r2SCAN+D3(BJ) gives a sheet of CuAl2S4 (two layers, turned 180°, S over S) a D(E) averaged from about 0.2 eV below to about 0.2 eV above EF of 0.267 states/eV per atom.